First-principles data

formula & space group & system & theory & remark & result \\
\hline
(123)-oriented Ba₃Hg₈Sn₃ surface & Immm & - & r²SCAN & on (123), N next to Ba and Hg, H to Ba and Sn & energy of NH3's fragments side by side in r2SCAN 0.09 eV \\
GaRuO₄ & I4₁md & - & r²SCAN & - & net magnetic moment 0.00 μB/atom \\
Na₂Cu₄S₃ & C2/m & - & r²SCAN & - & shear modulus 23 GPa; Young's modulus 61 GPa \\
CaZrGeO₅ & P1̄ & - & r2SCAN+rVV10 & - & density 4.48 g/cm³; energy above competing phases 23 meV/atom; cohesive energy 6.34 eV/atom \\
PbGe₃Te₄ & Pm3̄m & - & r2SCAN+rVV10 & - & shear modulus 40 GPa; Young's modulus 94 GPa \\
(001)-oriented ordered NiSn₀.₂₅Ge₀.₇₅ surface & P2₁/m & - & r²SCAN & - & adsorption energy of whole H2O in r2SCAN -0.50 eV \\
ordered Mg₀.₅Zn₀.₅O & I4̄2d & point defect V_Zn×, Zn-rich conditions & r2SCAN+rVV10 & - & formation energy 6.83 eV \\
Ba₂La₂Se₅ & Cmcm & - & r²SCAN & - & density 5.12 g/cm³; energy above competing phases 40 meV/atom; cohesive energy 5.07 eV/atom \\
MgS & F-43m & - & derived from r2SCAN, and from the RPA on the lowest face (on RPBE's orbitals, with r2SCAN's relaxation) & - & Griffith toughness by the RPA 0.286 MPa √m \\
CeMnSn & C2/m & - & r²SCAN & - & formation energy -0.32 eV/atom \\
Ta4MoC4 & P3m1 & - & r²SCAN & - & volume 11.8 Å³/atom \\
MgHgO2 & R-3m & - & r²SCAN & - & shear modulus 29.4 GPa; Young's modulus 80.9 GPa \\
Cu₁₆Zn₇CrSn₈Se₂₄S₈ & P1 & - & r²SCAN & - & density 5.39 g/cm³; energy above competing phases 35 meV/atom; cohesive energy 3.40 eV/atom \\
(110)-oriented BaMn₂Si₂O₇ surface & C2/c & - & r2SCAN+U & - & surface energy 0.78 J/m2 \\
HgZnGeS4 & I-4 & - & r²SCAN & - & energy of the cheapest swap of two unlike atoms -0.06 eV \\
Lu4Hf3O12 & P-1 & - & HSE06 & - & theoretical least direct gap 6.14 eV; theoretical band gap with spin-orbit coupling 6.12 eV \\
NiAl₈Si₇O₂₈ & P1 & - & r²SCAN & - & volume 10.7 Å³/atom \\
K₄TeO₄ & P1̄ & - & r²SCAN & - & density 3.19 g/cm³; energy above competing phases 22 meV/atom; cohesive energy 3.41 eV/atom \\
TmAuW₂O₈ & P2/c & - & r²SCAN & - & formation energy -2.32 eV/atom \\
CsMg4P3 & P4/mmm & (001) surface & band alignment (HSE06, as a correction to r2SCAN+rVV10) & - & margin for making hydrogen at pH 7 by HSE06 3.32 eV; margin for making oxygen at pH 7 by HSE06 -2.53 eV; limiting margin for splitting neutral water by HSE06 at the most stable face -2.53 eV \\
Ti6ON5 & C2/m & neutral N vacancy, N-rich & r²SCAN & - & formation energy 3.22 eV \\
ordered LiBr₀.₂Cl₀.₈ & R3̄m & - & r²SCAN & - & volume 17.5 Å³/atom \\
MnIrO4 & Cmmm & - & r2SCAN+rVV10 & - & net magnetic moment 0.35 μB/atom \\
La₃B₂N₃ & P2/m & - & r²SCAN & - & bulk modulus 110 GPa \\
Rb₃PaSe₄ & Cmmm & - & r2SCAN+rVV10 & - & density 4.80 g/cm³; energy above competing phases 41 meV/atom; cohesive energy 4.07 eV/atom \\
γ-Ca₂SiO₄ & Pnma & - & r²SCAN & - & theoretical band gap 4.80 eV \\
Zr₃RhS & Cmcm & - & r²SCAN & - & bulk modulus 138 GPa \\
Sc6Co5 & I4/mmm & - & r²SCAN & - & density 5.17 g/cm³; energy above competing phases -12 meV/atom; cohesive energy 4.63 eV/atom; states at Fermi level 0.38 per eV per atom \\
ScC & Pnma & dilute S solute & r²SCAN & - & heat of solution of S on C's site -1.23 eV; heat of solution of S on C's site at saturation 2.88 eV; change of volume by one atom of S on C's site 8.6 Å³ \\
Sc2OsPb & P4/mmm & - & r²SCAN & - & net magnetic moment 0.00 μB/atom \\
Nb₂MnFe₃ & P6₃/mmc & - & r²SCAN & - & shear modulus 91 GPa; Young's modulus 230 GPa \\
BiScS₃ & Pnma & - & r2SCAN+rVV10 & - & bulk modulus 48 GPa \\